Relaxed structures from a DFT study of Zn on Al's site near the interface of amorphous Al2O3 on amorphous In3GaZn2O8

They can include metastable forms and reference structures, such as a clean host or a free molecule. Learned potentials proposed many of the starting structures, and made any amorphous part.

A periodic cell (Al51Ga10In30O158Zn21, charge -1), relaxed in r2SCAN:
270
Lattice="11 0 0 0 11 0 0 0 26.1985" pbc="T T T"
O 0.376 10.127 0.178
In 8.319 3.482 0.288
O 7.517 9.431 0.253
In 2.538 3.755 0.595
O 5.583 7.1 0.624
Zn 6.869 0.189 0.815
Zn 3.55 0.381 0.76
O 9.265 5.17 0.979
O 5.947 3.157 1.148
Ga 5.742 5.209 1.053
In 3.497 7.444 1.078
In 9.385 9.134 1.118
O 1.346 7.768 1.162
O 3.858 5.204 1.414
In 0.117 6.057 1.422
Zn 0.041 2.476 1.558
O 9.172 2.255 1.706
O 3.288 9.704 1.712
O 3.299 2.066 1.907
Zn 1.346 9.743 1.933
O 1.039 4.007 2.259
O 9.439 7.491 2.433
O 5.853 0.107 2.463
O 0.865 0.838 2.544
O 8.858 10.539 2.591
Zn 8.475 5.7 2.675
In 5.328 2.124 2.819
O 6.543 5.608 2.764
O 3.96 7.288 3.14
Zn 4.141 5.205 3.406
Ga 10.35 0.135 3.493
Ga 2.345 1.569 3.455
Zn 8.872 2.749 3.524
In 4.322 9.492 3.534
O 0.597 6.542 3.614
O 0.255 9.473 3.617
O 7.165 1.983 3.95
O 9.458 4.523 4.016
Ga 10.203 7.745 4.135
O 4.726 3.552 4.226
O 6.181 8.936 4.206
In 7.295 10.713 4.184
O 3.588 0.421 4.261
In 0.672 4.464 4.309
Zn 2.347 7.157 4.283
O 10.026 1.513 4.613
In 6.46 6.9 4.57
O 2.684 5.323 4.821
O 1.793 2.61 4.867
O 8.565 7.156 5.053
O 3.001 8.758 5.202
Zn 1.217 9.502 5.348
O 8.855 10.171 5.624
In 6.358 2.899 5.651
O 6.882 5.011 5.692
O 10.886 8.12 5.893
Zn 4.348 0.522 6.044
O 6.391 0.512 6.015
In 8.994 5.02 6.069
In 3.203 3.906 6.163
O 0.145 4.874 6.304
O 5.214 6.974 6.283
In 9.177 1.051 6.508
Zn 1.229 1.605 6.491
O 4.559 2.391 6.622
O 8.171 2.977 6.782
O 1.236 10.682 6.828
In 8.915 8.433 6.905
Zn 0.436 6.601 7.067
In 3.947 8.312 7.126
Zn 5.91 5.518 7.33
O 10.664 2.007 7.475
O 4.333 10.354 7.624
O 2.17 2.865 7.704
O 9.406 6.44 7.662
O 1.859 7.799 7.833
In 6.475 10.803 8.044
O 4.224 4.746 8.077
O 7.207 8.781 8.074
Ga 0.973 9.495 8.182
O 8.412 0.596 8.457
In 4.032 2.582 8.706
O 10.233 9.13 8.729
O 5.992 1.769 8.93
In 7.834 2.825 8.896
O 6.89 4.86 8.928
In 0.415 3.043 9.042
Zn 8.69 5.654 9.276
O 4.405 8.105 9.262
O 9.534 3.921 9.745
Zn 2.366 7.564 9.786
O 1.832 9.707 9.814
In 3.971 10.165 9.896
O 3.262 1.137 10.027
In 6.615 8.259 10.038
In 4.904 5.23 10.053
O 6.091 10.308 10.218
In 9.244 0.183 10.313
Ga 10.216 8.1 10.317
O 10.872 1.423 10.39
O 1.841 3.709 10.369
O 8.563 7.24 10.435
O 0.593 6.925 10.505
Zn 1.486 0.459 10.668
O 4.652 3.289 10.718
O 8.002 1.826 10.927
Zn 6.01 1.703 10.951
O 3.266 6.337 11.027
O 6.064 6.518 11.18
O 9.866 9.55 11.505
Ga 3.031 2.721 11.565
In 1.498 5.324 11.697
In 9.39 3.106 11.894
O 3.704 9.529 12.011
Zn 7.927 6.391 12.156
O 2.084 1.294 12.333
In 4.526 7.489 12.328
O 10.888 4.391 12.614
O 7.973 4.54 12.587
O 6.259 8.658 12.605
O 5.252 1.297 12.669
O 2.863 4.093 12.801
Zn 5.432 10.401 12.811
O 9.995 1.459 13.228
Ga 9.937 8.926 13.303
O 8.656 7.594 13.492
O 0.601 8.196 13.498
Ga 0.81 1.367 13.615
In 2.369 9.338 13.613
O 3.405 7.477 14.013
Ga 5.832 2.119 14.194
O 5.643 3.961 14.185
Al 7.513 4.229 14.267
Zn 3.762 4.566 14.341
Al 0.114 4.272 14.358
O 7.657 2.437 14.472
O 1.204 10.829 14.53
In 7.12 8.565 14.57
O 6.28 10.489 14.635
O 0.85 2.741 14.797
O 9.393 9.93 14.794
O 1.375 5.355 14.857
O 9.484 4.503 15.034
In 9.109 1.1 15.19
Zn 0.784 7.171 15.162
O 7.279 5.666 15.377
O 3.038 9.38 15.674
O 5.183 1.609 15.897
O 4.02 5.761 15.883
Al 3.653 7.643 15.889
O 5.603 7.678 15.882
Al 8.964 5.903 16.01
O 10.033 7.285 16.014
Al 1.754 10.466 16.233
Al 6.083 0.096 16.255
O 2.916 3.486 16.302
Al 9.659 8.985 16.342
Al 5.738 5.835 16.369
Al 2.223 5.2 16.533
Al 1.179 2.583 16.571
O 7.937 8.649 16.629
O 10.306 1.977 16.747
O 2.037 7.053 16.656
O 7.758 0.433 16.757
O 2.014 1.067 16.862
O 0.217 9.723 16.943
Al 4.451 2.883 16.95
O 0.493 4.213 17.144
O 5.68 4.169 17.224
O 5.428 9.91 17.375
Al 9.726 3.512 17.469
Al 6.415 8.296 17.474
O 8.84 5.096 17.581
O 7.968 2.846 17.878
O 6.602 6.412 17.934
O 4.041 7.776 17.901
Al 7.206 4.425 18.12
O 2.538 10.206 18.232
Al 7.868 1.183 18.345
O 4.156 1.981 18.427
O 2.498 5.221 18.357
Al 4.07 9.433 18.373
Al 2.492 1.077 18.693
Al 2.623 6.952 18.65
Al 0.774 9.585 18.669
O 1.361 2.503 18.781
Al 1.081 4.342 19.031
O 6.433 0.579 19.211
O 1.275 7.979 19.171
O 6.758 8.563 19.238
O 10.106 3.434 19.276
O 10.091 9.065 19.282
O 9.269 0.836 19.383
O 10.997 5.702 19.509
O 0.732 0.163 19.584
Al 10.83 1.81 19.554
Al 7.167 6.832 19.649
Al 5.013 1.532 19.936
O 7.431 4.731 19.879
Al 10.63 7.41 19.904
Al 9.374 5.019 19.986
O 8.872 6.796 20.024
O 4.491 9.408 20.158
Al 6.341 9.992 20.316
Al 9.433 10.317 20.286
O 3.307 0.872 20.399
O 3.375 6.797 20.375
O 1.837 4.248 20.818
O 5.884 6.415 20.835
O 5.834 2.853 20.914
O 7.931 10.178 21.112
Al 4.735 7.767 21.188
O 0.402 1.883 21.291
Al 6.062 4.67 21.264
O 5.514 0.381 21.432
Al 0.906 0.171 21.471
Al 2.908 5.506 21.465
Al 3.745 10.488 21.501
O 0.072 7.437 21.635
O 2.041 9.82 21.575
O 9.705 4.683 21.723
O 10.369 10.386 21.764
Al 1.376 3.084 22.049
O 6.098 8.762 21.956
O 4.314 4.6 22.139
Al 6.375 1.743 22.236
Al 1.663 8.127 22.353
Al 0.11 5.754 22.515
O 3.592 8.215 22.547
O 8.077 2.125 22.689
O 1.89 6.288 22.679
Al 7.515 9.457 22.661
O 7.107 4.768 22.794
Al 8.667 3.859 22.886
O 2.767 2.399 22.962
O 0.668 4.057 23.273
O 3.915 10.873 23.335
Al 10.43 9.949 23.45
O 0.976 0.413 23.466
Al 4.098 3.449 23.483
O 8.96 8.828 23.48
O 5.539 2.397 23.667
O 7 10.923 23.663
Al 2.612 0.887 23.889
O 0.729 8.772 23.864
O 10.165 5.957 24.002
O 4.979 6.347 24.12
Al 8.295 1.157 24.214
Al 6.537 5.685 24.225
Al 4.101 7.813 24.17
Al 5.341 10.702 24.373
O 9.254 3.541 24.532
Al 9.288 7.353 24.479
O 9.762 0.258 24.565
O 7.566 7.031 24.823
O 5.342 8.998 24.811
Al 10.954 4.127 24.868
Al 0.456 0.71 25.332
O 3.982 3.406 25.27
O 2.795 8.011 25.331
O 2.289 0.801 25.578
O 7.417 1.733 25.639
Al 5.649 2.582 25.582
O 6.574 4.531 25.568
Al 1.004 8.434 25.631
O 5.142 0.727 25.816
O 0.303 2.456 25.787
Al 6.537 8.135 25.809
O 10.227 7.845 25.879
O 1.046 5.029 25.963

A periodic cell (Al51Ga10In30O158Zn21, net moment 1 μB), relaxed in r2SCAN:
270
Lattice="11 0 0 0 11 0 0 0 26.1985" pbc="T T T"
O 0.332 10.068 0.203
O 7.537 9.467 0.251
In 8.25 3.509 0.384
In 2.555 3.763 0.63
O 5.556 7.158 0.627
Zn 6.919 0.229 0.807
Zn 3.58 0.356 0.763
O 9.22 5.181 1.008
Ga 5.738 5.268 1.047
In 3.478 7.461 1.095
In 9.396 9.111 1.085
O 5.972 3.19 1.157
O 1.325 7.732 1.152
O 3.859 5.224 1.416
In 0.088 6.033 1.403
Zn 0.055 2.434 1.611
O 9.187 2.246 1.716
O 3.276 9.69 1.731
O 3.3 2.052 1.903
Zn 1.34 9.716 1.947
O 1.039 3.998 2.258
O 5.867 0.115 2.445
O 9.452 7.491 2.414
O 0.873 0.807 2.565
O 8.868 10.521 2.586
Zn 8.462 5.727 2.715
In 5.335 2.126 2.81
O 6.526 5.638 2.766
O 3.961 7.284 3.155
Zn 4.156 5.21 3.416
Ga 10.341 0.11 3.514
Ga 2.356 1.553 3.46
Zn 8.888 2.742 3.537
In 4.317 9.486 3.546
O 0.595 6.529 3.611
O 0.256 9.452 3.623
O 7.172 1.988 3.948
O 9.457 4.521 4.02
Ga 10.211 7.743 4.121
O 4.724 3.544 4.222
O 6.172 8.951 4.232
In 7.295 10.719 4.164
O 3.607 0.42 4.263
In 0.671 4.463 4.312
Zn 2.341 7.148 4.285
O 10.04 1.509 4.622
In 6.443 6.913 4.578
O 2.682 5.315 4.822
O 1.792 2.602 4.865
O 8.562 7.151 5.026
O 2.992 8.752 5.203
Zn 1.211 9.496 5.353
In 6.354 2.903 5.644
O 8.866 10.178 5.601
O 6.874 5.014 5.688
O 10.88 8.111 5.889
Zn 4.36 0.524 6.043
O 6.412 0.532 6.023
In 8.986 5.024 6.064
In 3.19 3.893 6.159
O 0.138 4.86 6.315
O 5.198 6.966 6.287
In 9.144 1.058 6.501
Zn 1.207 1.601 6.482
O 4.558 2.391 6.628
O 8.164 2.991 6.793
O 1.259 10.68 6.824
In 8.913 8.436 6.874
Zn 0.428 6.594 7.063
In 3.931 8.311 7.117
Zn 5.895 5.506 7.322
O 10.65 1.956 7.498
O 4.334 10.355 7.624
O 2.15 2.864 7.706
O 9.39 6.445 7.654
O 1.843 7.801 7.831
O 7.195 8.788 8.022
In 6.464 10.81 8.049
O 4.208 4.736 8.075
Ga 0.96 9.501 8.174
O 8.385 0.621 8.463
In 4.013 2.574 8.703
O 10.216 9.14 8.707
In 7.812 2.839 8.904
O 6.872 4.864 8.933
O 5.971 1.769 8.964
In 0.386 3.041 9.031
O 4.393 8.093 9.247
Zn 8.679 5.657 9.264
O 9.52 3.934 9.774
Zn 2.33 7.573 9.777
O 1.817 9.707 9.811
In 3.96 10.169 9.878
O 3.237 1.138 10.022
In 4.865 5.237 10.036
In 6.585 8.221 9.95
O 6.086 10.263 10.224
In 9.216 0.219 10.309
Ga 10.178 8.115 10.288
O 10.852 1.443 10.425
O 1.78 3.716 10.384
O 8.531 7.246 10.422
O 0.548 6.931 10.49
Zn 1.465 0.465 10.659
O 4.61 3.304 10.737
Zn 5.987 1.756 10.973
O 7.984 1.864 10.958
O 3.224 6.339 11.011
O 6.038 6.52 11.162
O 9.821 9.574 11.473
Ga 2.984 2.744 11.562
In 1.44 5.342 11.677
In 9.378 3.146 11.923
O 3.704 9.525 11.986
Zn 7.889 6.426 12.152
O 2.081 1.294 12.334
In 4.496 7.485 12.294
O 5.248 1.257 12.669
O 10.841 4.469 12.707
O 7.959 4.579 12.657
O 6.228 8.615 12.666
O 2.801 4.121 12.803
Zn 5.464 10.373 12.759
O 10.018 1.536 13.285
Ga 9.905 8.968 13.255
O 0.593 8.254 13.394
O 8.658 7.614 13.482
Ga 0.834 1.385 13.638
In 2.388 9.383 13.593
O 3.381 7.489 13.986
Ga 5.817 2.004 14.227
O 5.538 3.864 14.19
Al 7.315 4.196 14.241
Al 0.141 4.253 14.427
Zn 3.693 4.494 14.385
O 7.627 2.441 14.479
O 1.225 10.84 14.542
In 7.125 8.587 14.573
O 6.293 10.521 14.648
O 0.969 2.767 14.811
O 9.413 9.951 14.775
O 1.457 5.378 14.852
Zn 0.713 7.15 14.937
In 9.112 1.125 15.21
O 9.619 4.419 15.311
O 7.276 5.602 15.39
O 3.065 9.378 15.662
Al 3.677 7.645 15.822
O 4.011 5.779 15.9
O 10.049 7.273 15.931
O 5.616 7.673 15.9
O 5.199 1.573 15.954
Al 8.954 5.907 16.038
Al 1.794 10.469 16.24
Al 6.105 0.067 16.299
O 2.979 3.496 16.316
Al 9.707 8.983 16.302
Al 5.728 5.841 16.405
O 1.93 7.037 16.412
Al 1.236 2.573 16.606
Al 2.264 5.177 16.591
O 7.989 8.623 16.61
O 10.376 1.989 16.73
O 7.791 0.411 16.765
O 2.084 1.067 16.86
O 0.254 9.707 16.925
Al 4.492 2.867 16.986
O 0.6 4.248 17.118
O 5.691 4.178 17.243
Al 9.768 3.589 17.313
O 5.443 9.844 17.386
Al 6.497 8.29 17.482
O 8.85 5.165 17.649
O 8.011 2.869 17.786
O 6.584 6.436 17.946
O 3.848 7.737 17.854
Al 7.228 4.415 18.126
O 2.558 10.204 18.225
Al 7.891 1.221 18.329
O 2.507 5.281 18.383
Al 4.061 9.386 18.367
O 4.175 2.004 18.47
Al 2.522 1.076 18.712
Al 0.796 9.593 18.66
O 1.407 2.523 18.751
Al 2.675 6.923 18.913
Al 1.072 4.351 19.036
O 1.295 7.973 19.144
O 6.444 0.604 19.167
O 10.162 3.466 19.166
O 6.784 8.56 19.244
O 10.116 9.08 19.27
O 9.289 0.862 19.358
O 0.755 0.185 19.542
Al 10.844 1.834 19.499
O 0.018 5.739 19.457
Al 7.172 6.822 19.677
O 7.429 4.731 19.874
Al 9.394 5.024 19.898
Al 10.622 7.423 19.897
Al 5.04 1.544 19.975
O 8.881 6.802 20.018
O 4.498 9.363 20.148
Al 6.348 10.007 20.293
Al 9.44 10.34 20.261
O 3.307 0.866 20.412
O 3.397 6.777 20.519
O 1.827 4.283 20.858
O 5.896 6.41 20.866
O 5.863 2.84 20.971
O 7.935 10.211 21.08
O 0.413 1.895 21.244
Al 6.097 4.65 21.305
Al 4.785 7.772 21.287
Al 0.92 0.184 21.437
O 5.53 0.371 21.393
O 2.036 9.813 21.547
Al 3.753 10.472 21.494
O 9.774 4.646 21.61
Al 2.902 5.489 21.606
O 0.095 7.441 21.615
O 10.377 10.405 21.734
O 6.122 8.794 21.983
Al 1.342 3.089 22.059
O 4.325 4.589 22.201
Al 6.46 1.689 22.296
Al 1.652 8.144 22.378
Al 0.055 5.754 22.494
O 3.582 8.259 22.577
O 8.127 2.27 22.676
Al 7.516 9.568 22.665
O 7.139 4.844 22.822
O 1.839 6.291 22.765
Al 8.766 4.056 22.94
O 2.73 2.411 22.994
O 0.597 4.035 23.299
O 3.939 10.902 23.305
O 0.975 0.413 23.432
Al 10.417 9.998 23.429
Al 4.105 3.406 23.505
O 8.942 8.898 23.482
O 6.997 0.08 23.58
O 5.548 2.384 23.688
O 9.813 5.888 23.783
Al 2.608 0.861 23.872
O 0.703 8.794 23.859
O 4.964 6.424 24.102
Al 6.515 5.75 24.231
Al 4.104 7.896 24.204
Al 8.484 1.47 24.25
Al 9.218 7.374 24.424
Al 5.373 10.792 24.354
O 9.791 0.313 24.57
O 9.295 3.355 24.579
O 7.518 7.101 24.842
O 5.346 9.087 24.82
Al 0.026 3.863 24.935
O 3.976 3.393 25.292
O 2.78 8.042 25.343
Al 0.489 0.614 25.355
O 2.309 0.638 25.554
Al 5.653 2.587 25.594
O 6.561 4.591 25.573
Al 0.984 8.404 25.62
O 7.426 1.776 25.658
O 5.156 0.758 25.834
O 0.407 2.341 25.846
O 10.227 7.763 25.815
Al 6.516 8.202 25.823
O 0.988 4.956 25.946

A periodic cell (Al51Ga10In30O158Zn21, net moment 1 μB), relaxed in HSE06:
270
Lattice="11 0 0 0 11 0 0 0 26.1985" pbc="T T T"
O 7.539 9.455 0.246
O 0.325 10.049 0.197
In 8.254 3.508 0.382
In 2.587 3.762 0.644
O 5.545 7.175 0.611
Zn 6.915 0.213 0.795
Zn 3.585 0.348 0.756
O 9.242 5.159 1.02
Ga 5.752 5.293 1.04
O 5.994 3.186 1.141
In 3.476 7.464 1.083
O 1.322 7.702 1.125
In 9.385 9.084 1.077
O 3.88 5.222 1.411
In 0.102 6.005 1.393
Zn 0.069 2.417 1.597
O 9.198 2.255 1.708
O 3.276 9.68 1.734
O 3.314 2.041 1.907
Zn 1.339 9.702 1.934
O 1.057 3.982 2.255
O 5.877 0.125 2.444
O 9.475 7.48 2.399
O 0.882 0.8 2.569
O 8.876 10.491 2.587
Zn 8.477 5.717 2.719
In 5.368 2.126 2.785
O 6.535 5.667 2.757
O 3.943 7.279 3.134
Zn 4.168 5.188 3.413
Ga 10.348 0.092 3.499
Ga 2.371 1.537 3.463
Zn 8.901 2.708 3.539
O 0.602 6.506 3.594
O 0.268 9.441 3.618
In 4.298 9.461 3.551
O 7.179 1.968 3.956
O 9.463 4.496 4.021
Ga 10.228 7.728 4.102
O 4.752 3.514 4.195
O 6.161 8.949 4.21
In 7.293 10.707 4.166
O 3.58 0.374 4.277
In 0.679 4.45 4.299
Zn 2.35 7.112 4.282
O 10.037 1.468 4.625
In 6.466 6.922 4.584
O 2.701 5.279 4.826
O 1.797 2.59 4.862
O 8.569 7.148 5.002
O 2.986 8.719 5.206
Zn 1.216 9.485 5.359
In 6.351 2.899 5.627
O 8.84 10.178 5.623
O 6.886 5.005 5.679
O 10.874 8.098 5.87
Zn 4.381 0.518 6.038
O 6.416 0.525 6.029
In 8.992 4.993 6.051
In 3.163 3.87 6.181
O 0.141 4.867 6.279
O 5.214 6.965 6.276
In 9.137 1.051 6.509
Zn 1.186 1.597 6.485
O 4.561 2.396 6.62
O 8.136 2.975 6.797
O 1.213 10.673 6.83
In 8.922 8.418 6.852
Zn 0.414 6.589 7.051
In 3.934 8.293 7.102
Zn 5.893 5.484 7.307
O 10.619 2.039 7.448
O 9.372 6.413 7.629
O 4.358 10.324 7.608
O 2.154 2.833 7.727
O 1.845 7.786 7.816
O 7.211 8.782 7.984
In 6.482 10.799 8.043
O 4.208 4.715 8.073
Ga 0.959 9.479 8.172
O 8.392 0.622 8.484
In 4.026 2.545 8.697
O 10.225 9.086 8.685
In 7.806 2.835 8.903
O 6.862 4.853 8.935
O 5.981 1.757 8.981
In 0.37 2.995 9.047
O 4.399 8.063 9.211
Zn 8.678 5.638 9.256
O 9.51 3.909 9.799
Zn 2.3 7.569 9.768
O 1.841 9.675 9.793
In 6.571 8.178 9.867
In 3.981 10.134 9.852
O 3.28 1.093 9.996
In 4.838 5.239 10.022
O 6.093 10.199 10.197
In 9.202 0.248 10.342
O 10.897 1.354 10.347
Ga 10.148 8.116 10.284
O 1.731 3.728 10.391
O 8.509 7.234 10.409
O 0.519 6.937 10.511
Zn 1.525 0.442 10.654
O 4.573 3.311 10.724
Zn 5.971 1.773 10.982
O 7.99 1.885 10.979
O 3.202 6.34 10.996
O 6.002 6.54 11.13
O 9.78 9.577 11.464
Ga 2.95 2.803 11.565
In 1.405 5.355 11.672
In 9.329 3.199 11.972
O 3.683 9.521 11.988
Zn 7.839 6.48 12.164
O 2.079 1.342 12.315
In 4.465 7.487 12.277
O 5.29 1.238 12.681
O 10.828 4.488 12.741
O 7.927 4.624 12.689
O 6.176 8.576 12.737
O 2.782 4.172 12.798
Zn 5.447 10.351 12.775
O 10.029 1.574 13.286
Ga 9.885 8.998 13.255
O 0.572 8.287 13.396
O 8.633 7.66 13.491
Ga 0.846 1.405 13.635
In 2.383 9.36 13.607
O 3.384 7.487 13.988
Ga 5.83 1.98 14.246
O 5.517 3.839 14.208
Al 7.276 4.202 14.256
Zn 3.674 4.479 14.4
O 7.633 2.455 14.476
Al 0.155 4.261 14.457
O 1.263 10.859 14.528
In 7.101 8.594 14.601
O 6.297 10.533 14.67
O 0.984 2.774 14.82
O 9.428 9.985 14.783
O 1.446 5.401 14.898
Zn 0.643 7.152 14.92
In 9.117 1.149 15.211
O 9.636 4.425 15.349
O 7.267 5.586 15.419
O 3.052 9.365 15.669
Al 3.681 7.641 15.821
O 4.003 5.78 15.918
O 10.008 7.285 15.943
O 5.613 7.664 15.92
O 5.214 1.572 15.974
Al 8.944 5.899 16.061
Al 1.793 10.473 16.236
Al 6.12 0.068 16.324
O 2.988 3.492 16.325
Al 9.692 9.003 16.301
Al 5.717 5.839 16.433
O 1.915 7.034 16.394
Al 1.235 2.569 16.616
Al 2.264 5.162 16.608
O 7.973 8.658 16.613
O 10.375 1.996 16.724
O 7.803 0.433 16.768
O 2.081 1.065 16.868
O 0.254 9.706 16.92
Al 4.499 2.864 16.999
O 0.61 4.24 17.133
Al 9.776 3.594 17.319
O 5.689 4.18 17.265
O 5.443 9.84 17.395
Al 6.494 8.288 17.494
O 8.857 5.168 17.674
O 8.019 2.88 17.797
O 3.831 7.736 17.854
O 6.591 6.436 17.955
Al 7.232 4.42 18.137
O 2.558 10.207 18.227
Al 7.9 1.232 18.335
O 2.501 5.286 18.391
Al 4.055 9.381 18.365
O 4.176 2.002 18.479
Al 2.526 1.073 18.717
Al 0.799 9.593 18.656
O 1.411 2.518 18.757
Al 2.677 6.923 18.928
Al 1.069 4.348 19.044
O 1.295 7.972 19.137
O 6.45 0.61 19.162
O 10.175 3.467 19.169
O 6.776 8.55 19.251
O 10.122 9.081 19.266
O 9.298 0.868 19.356
O 0.754 0.181 19.544
Al 10.853 1.835 19.505
O 0.022 5.74 19.46
Al 7.175 6.816 19.687
O 7.428 4.739 19.881
Al 9.398 5.029 19.89
Al 10.626 7.424 19.894
Al 5.046 1.542 19.98
O 8.885 6.804 20.013
O 4.496 9.363 20.145
Al 6.347 10.006 20.29
Al 9.451 10.345 20.254
O 3.313 0.863 20.413
O 3.404 6.773 20.526
O 1.83 4.285 20.865
O 5.9 6.409 20.878
O 5.867 2.841 20.978
O 7.942 10.211 21.062
O 0.428 1.891 21.245
Al 6.102 4.649 21.317
Al 4.791 7.775 21.286
Al 0.925 0.179 21.436
O 5.538 0.375 21.385
O 2.041 9.811 21.547
Al 3.756 10.47 21.486
O 9.78 4.647 21.599
Al 2.905 5.488 21.616
O 0.1 7.441 21.61
O 10.38 10.407 21.728
O 6.123 8.809 21.968
Al 1.344 3.091 22.061
O 4.324 4.586 22.215
Al 6.475 1.691 22.3
Al 1.652 8.143 22.375
Al 0.052 5.755 22.479
O 3.583 8.258 22.571
Al 7.517 9.582 22.649
O 8.133 2.294 22.684
O 7.14 4.85 22.832
O 1.833 6.292 22.762
O 2.725 2.416 23.009
Al 8.785 4.099 22.957
O 0.588 4.037 23.297
O 3.942 10.909 23.29
O 0.978 0.406 23.424
Al 10.414 9.995 23.419
Al 4.111 3.396 23.51
O 8.937 8.903 23.464
O 6.997 0.088 23.558
O 5.548 2.374 23.69
O 9.778 5.887 23.744
Al 2.609 0.854 23.865
O 0.699 8.792 23.851
O 4.969 6.441 24.1
Al 8.51 1.501 24.247
Al 6.513 5.76 24.233
Al 4.104 7.908 24.2
Al 5.379 10.806 24.332
Al 9.211 7.379 24.4
O 9.795 0.313 24.554
O 9.311 3.358 24.586
O 7.516 7.115 24.827
O 5.346 9.102 24.803
Al 0.051 3.82 24.936
Al 0.495 0.585 25.34
O 3.99 3.384 25.296
O 2.781 8.046 25.337
O 2.314 0.606 25.541
O 7.436 1.782 25.644
Al 5.664 2.574 25.591
O 6.578 4.622 25.588
Al 0.977 8.396 25.61
O 5.167 0.751 25.827
O 0.412 2.303 25.835
O 10.219 7.762 25.79
Al 6.509 8.209 25.803
O 1.004 4.909 25.952
